Compound, Symmetry, Case, Method, net magnetic moment of the vacancy supercell relative to the pristine supercell [Bohr magnetons]
NiTa2O6 (nickel tantalate), "P4_2/mnm, no. 136", neutral vacant oxygen site, DFT (r2SCAN), 2
LaPdBi2, P4/nmm, neutral La vacancy, r2SCAN+rVV10, 0.00
Ag2SnTe2Se, "Cmc2_1, no. 36", neutral vacant silver site, r2SCAN+rVV10, 0.00
ferroelectric perovskite cadmium metatitanate, "Pna2_1, no. 33", neutral vacant oxygen site, DFT (r2SCAN), 0.00